Formula  Symmetry  System  Method  Remark  Result
AlRu  Pm-3m  self-supporting film (orientation (110), thickness 1.9 nm), 9 atomic layers, with 7.9 O atoms/nm² adsorbed in an ordered layer on the top face, 300 K, current along [001]  RPBE on rescaled r2SCAN geometries  not checked against measurements; functionals differ widely on its moments  ballistic conductance divided by width (G_b/W) 28.1 G₀/nm; ballistic conductance per unit cross-sectional area 1.13 ×10¹⁵ S/m²; ballistic conductance per unit area relative to bulk 0.914; σ/σ_bulk in the constant relaxation time approximation with τ = τ_bulk 0.679; G_bal/G_bal,clean along the same crystal direction 0.965
a-InGaZnO4 at a low density of 4.75 g/cm³  -  O atom (neighbours Zn at 1.79 Å (which has 3 O), In at 2.09 Å (5 O), In at 2.26 Å (5 O); 3.45 Å from the defect) at an O vacancy (charge +1; the missing O was bonded to 2 In and 1 Zn; nearest metals In at 2.0 Å, In at 2.5 Å, Zn at 2.7 Å, Ga at 3.3 Å and In at 3.6 Å)  r2SCAN  not checked against measurements; a learned potential made the glass; this form is never the stable one in HSE06  ¹⁷O isotropic hyperfine coupling constant -45.4 MHz; smallest-magnitude principal component of the oxygen-17 hyperfine interaction -28.3 MHz; intermediate-magnitude ¹⁷O A-tensor principal component -28.7 MHz; ¹⁷O hyperfine principal value (largest in magnitude) -79.0 MHz
(2×1) Si(001) with H termination everywhere else  -  band of the symmetric Si-H stretch of SiH2 bonded to Cl and Sn (one mode per cell) at the reacting site after the step SiH2Cl2(g) → SiH2Cl* + Cl* (at the two atoms of one dimer (bare Si and bare Sn)), 2.4 nm² cell  rev-vdW-DF2  the product may have lower forms  avg. bond length (stretching bonds) 1.494 Å
α-cristobalite SiO2(101) with 4.9 single silanols per nm²  -  C atom (in C12H33N4Ti; bonded to 3 H and C; one of 4 alike) of reacted Ti(NEtMe)4 (turned into C12H33N4Ti (with H from the slab, on O)), coverage 0.61 per nm²  r2SCAN ΔSCF on r2SCAN+rVV10 geometries  its lab check passed, but had no case like this; other products may be lower  binding energy E_b of the carbon 1s level with respect to the vacuum level of the surface without adsorbates (calibrated to one measured line) 290.13 eV